Formula  Space group  System  Method  Remark  Result
LiNbO3-type lithium tantalate  -  Hf(Li) defect, chemical potentials referenced to the elemental phases  rev-vdW-DF2 with HSE06 band edges  not checked against measurements  formation energy with Fermi level in mid gap -4.17 eV; most stable charge with Fermi level in mid gap 3 e
reaction Ru(EtCp)(dmpd)* → Ru(CH3C(CH)CHC(CH2)CH3)(EtCp)* + H* on Ru(0001)  -  dmpd: 2,4-dimethylpentadienyl  harmonic transition-state theory on r2SCAN+rVV10//rev-vdW-DF2  the same calculation in rev-vdW-DF2 missed its lab check on barriers; an adsorbed state has a lower form, perhaps behind a barrier  log10 of the forward rate constant in s⁻¹ (200 °C) 11.1; log10 of the forward rate constant in s⁻¹ (300 °C) 11.4; log10 of the forward rate constant in s⁻¹ (400 °C) 11.6
the reaction NbF5(g) + 13/4 SiH4(g) → NbSi2(s) + 5/4 SiF4(g) + 13/2 H2(g)  -  -  ωB97M(2) with measured sublimation enthalpies and rev-vdW-DF2's formation energy of the solid  the same calculation in ωB97M-V missed its lab check  reaction enthalpy at 298 K -4.68 eV
baddeleyite-type hafnium dioxide  -  technetium on the hafnium site, spin state with total moment 2 μB for defect charge -1 and 1 μB for defect charge -2  HISS  such values missed their lab check  vertical emission energy if radiative (electron capture at charge -1) 0.12 eV; vertical photoionization energy (electron release from charge -2) 1.99 eV
aqueous conversion of [Sn(C2H8NO)(OH)(H2O)3]²⁺ (roughly square pyramidal, singlet, ligand bound by 1 alcohol OH, protonated at amine N and coordinated alcohol O) to [Sn(C2H8NO)(OH)(H2O)2]²⁺ (seesaw, singlet, ligand bound by 1 alcohol OH, protonated at amine N and coordinated alcohol O)  -  balanced by liquid water; ligand, in any protonation state: ethanolamine  PBE0-D3(BJ)/SMD//B3LYP-D4 with no outer waters  not checked against measurements  standard Gibbs energy change at 25 °C 0.8 kJ/mol
polar orthorhombic (Pca21) ZrO2 with Y on 6.25% of the cation sites and compensating vacancies on 1.56% of the O sites  -  clamped to the polar phase's (111) plane at +1% biaxial strain, in its own lowest orientation, one quasi-random Zr30Y2O63 cell  r2SCAN+rVV10  -  volume per cation site 34.64 Å³; mean in-plane stress (positive if tensile) 3.3 GPa
alpha-quartz SiO2  P3221  vacancy of O, charge -1, spin 1/2, about C1 symmetry, nucleus: O with 2 Si at 1.60 to 1.62 Å, 3.74 Å from the atom with the most spin  r2SCAN on HSE06 geometries  a lower, rearranged state exists  quadrupole coupling eQVzz/h of ¹⁷O -5.32 MHz; net spin on the atom (in its Voronoi cell) 0.018 electrons
organosilicate glass (SiCOH) with CH3/Si = 1/3 (Si₃₀C₁₀O₅₅H₃₀ model)  -  one HCl molecule, guest stationary in the most stable position of one cell, its centre 2.72 Å from the nearest atom of the empty glass, nearest guest–host pair H–O at 1.79 Å  r2SCAN+rVV10  the glass is a bond-switching model  Bader charge of the molecule -0.03 e; bond length in the molecule 1.305 Å; largest displacement of an atom of the glass 0.21 Å; strain energy of the glass 0.03 eV
Pd₂Al₃  No. 164  -  GGA-PBEsol  not checked against measurements  Schottky defect formation energy per formula unit (defects far apart) 8.21 eV; antisite pair formation energy (defects far apart) 2.89 eV; Pd Frenkel pair formation energy (defects far apart) 1.45 eV; Al Frenkel pair formation energy (defects far apart) 2.56 eV
gaseous MoCl4  -  -  ωB97M-V//ωB97X-D3(BJ)  the singlet is spin-contaminated, so the true gap may be twice this  energy of the singlet relative to the triplet 33.9 kJ/mol
the reaction H2O* + Cl* → HCl* + OH* on Si-terminated IrSi(011) (axes b < a < c)  -  -  optB88-vdW//rev-vdW-DF2  not checked against measurements  reaction energy (each species adsorbed separately) 0.42 eV
clean Co(0001)  -  surface Co atom (bonded to 9 Co, and to 2 C and Co of the adsorbate; 0.3 Å above the adsorbate-free surface's top heavy atom) beside reacted CoCp2 (split into C10H8Co (on Co) and 2 × H (on Co)), 1.19 nm⁻² coverage  r2SCAN on r2SCAN+rVV10 geometries  other products may be lower  Bader charge of Co (ground state) 0.20 e; Bader charge of Co (with the core hole, counting its charge) 0.07 e; local spin moment of Co (ground state) 1.84 μB; local spin moment of Co (with the core hole) 0.47 μB
zinc-blende gallium arsenide  -  Er(Ga) defect, charge state q = 0  HSE06 (partly with r2SCAN force constants) + T-matrix and Boltzmann transport  the same calculation in r2SCAN missed its lab check; from a small supercell, whose images affect the defect strongly  lattice thermal conductivity at 300 K (1e17 defects/cm³) 45.9 W/(m K); lattice thermal conductivity at 300 K (1e18 defects/cm³) 44.1 W/(m K); lattice thermal conductivity at 300 K (1e19 defects/cm³) 36.4 W/(m K); lattice thermal conductivity at 300 K (1e20 defects/cm³) 21.3 W/(m K); lattice thermal conductivity at 300 K (1e21 defects/cm³) 8.44 W/(m K)
the aqueous conversion of [Sb(C6H4O2)(OH)(H2O)] (seesaw, singlet, ligand bound by 2 phenolic O) to [Sb(C6H4O2)(OH)(H2O)2] (square pyramidal, singlet, ligand bound by 2 phenolic O)  -  balanced by liquid water; ligand, in any protonation state: catecholate  ωB97M-V/SMD//B3LYP-D4 with no outer waters  not checked against measurements  standard Gibbs energy change at 25 °C 9.1 kJ/mol
alpha-alumina  -  Si(Al)–V(Al) center, lowest-energy configuration for each charge state  HSE  the supercell may bias an open shell's anisotropy; not checked against measurements  slope of the formation energy with tensile biaxial strain in the (001) plane (charge 0) 83 meV/%; slope of the formation energy with tensile strain under uniaxial stress along [100] (charge 0, minimum over orientations) 15 meV/%; slope of the formation energy with tensile strain under uniaxial stress along [100] (charge 0, maximum over orientations) 44 meV/%
the gas-phase reaction PdCp(allyl) + NH3 → PdCp(NH2) + propene  -  -  ωB97M-V//PBE0-D3(BJ)  not checked against measurements; the saddle lies below the separated products; the barrier from the reactants' complex may be much higher  activation enthalpy at 298 K (one step, from separated reactants) 105.7 kJ/mol; Gibbs energy of activation at 298 K and 1 bar (one step, from separated reactants) 150 kJ/mol; Gibbs energy of activation at 500 K and 1 bar (one step, from separated reactants) 181 kJ/mol; Gibbs energy of activation at 700 K and 1 bar (one step, from separated reactants) 212 kJ/mol
a Si dangling bond (backed by two N and one O) near the interface of Si4O5N2 on Si(001)  -  4.1 Å into the amorphous Si4O5N2 from interface 1, total charge 0, reaction: Si-H → bare Si + H on a nearby anion  r2SCAN + transition-state theory with a kT/h prefactor  one path at one site in one model; an end point may not be fully relaxed; more than one step, with one saddle converged; not checked against measurements  log10 of the zero-point-corrected reverse rate per second (at 125 °C) -1.7; log10 of the zero-point-corrected reverse rate per second (at 400 °C) 4.5
a-InGaZnO (In:Ga:Zn = 2:1:1)  -  Ga atom (bonded to 5 O; to 6 O without the defect; 2.45 Å from the defect) at an O vacancy holding two H (charge +2; as one H on metal and a hydroxyl; the missing O was bonded to 1 In, 1 Ga and 2 Zn; nearest metals In at 1.8 Å, Zn at 2.0 Å, Zn at 2.2 Å, Ga at 2.4 Å and Zn at 3.6 Å)  HSE06 on r2SCAN geometries  such values missed their lab check; a learned potential made the glass  quadrupole coupling C_Q of ⁷¹Ga 16.7 MHz
dissociation of adsorbed SiH(CH₃)₂ into adsorbed Si(CH₃)₂ and H on Ir(111)  -  -  r2SCAN+rVV10//rev-vdW-DF2  the same calculation in rev-vdW-DF2 missed its lab check; no saddle was found on the path  energy of the proposed path's top above the adsorbed reactant 0.00 eV
2H-tungsten diselenide  -  Bᵢ defect  r2SCAN+rVV10  the spin is unsure; a lower state may be missing  unpaired electrons (charge +1) 0.0; unpaired electrons (charge 0) 1; unpaired electrons (charge -1) 0.0; local moment on the B atom (charge 0, in its PAW sphere) 0.06 μB
hexagonal lanthanum oxide  No. 164  V(O) defect, lowest-energy configuration for each charge state  DD-r2SCAN  the supercell may bias an open shell's anisotropy; not checked against measurements  lowest principal value of the elastic dipole (positive if it expands the crystal) (charge +1, Fermi level at the valence band top) 2.7 eV; middle principal value of the elastic dipole (positive if it expands the crystal) (charge +1, Fermi level at the valence band top) 4.5 eV; highest principal value of the elastic dipole (positive if it expands the crystal) (charge +1, Fermi level at the valence band top) 4.5 eV
MnP-type ZrTe  Pnma  r2SCAN structure, axes b < c < a  HSE  -  ballistic conductance per area (across the (111) plane) 0.180 ×10¹⁵ S/m²
the reaction SiI3CH2CHCH2* → CH2CHCH2* + SiI3* on Ni/Si-terminated NiSi(111)  -  -  r2SCAN+rVV10//rev-vdW-DF2  the same calculation in rev-vdW-DF2 missed its lab check  activation barrier from the adsorbed reactant 1.53 eV; energy of the transition state relative to the gas-phase reactant -0.61 eV
the reaction Ni(tmeda)* → Ni(CH3N(CH3)CH2CHN(CH3)CH3)* + H* on Ni-terminated δ-Ni2Si(100) (axes b < a < c)  -  tmeda: tetramethylethylenediamine  harmonic transition-state theory on optB88-vdW//rev-vdW-DF2  the same calculation in rev-vdW-DF2 missed its lab check on barriers; the barrier may be too low, as DFT didn't follow the whole path  log10 of the forward rate constant in s⁻¹ (200 °C) 1.5; log10 of the forward rate constant in s⁻¹ (300 °C) 3.5; log10 of the forward rate constant in s⁻¹ (400 °C) 5.0; log10 of the backward rate constant in s⁻¹ (300 °C, per site at unit coverages) 5.8